Compound	Space group	System	Theory	Remark	Result
In3NiRh2Y3	P31m, #157	Sc_Y center, substitution level 1/9	PET-OMAD-S (machine-learned potential)	-	substitution energy 0.24 eV
FeCsF4	Pbcm, #57	-	GGA-PBEsol	not the ground state	length of lattice vector a 6.451 Å; cell length b 7.803 Å; unit-cell parameter c 7.883 Å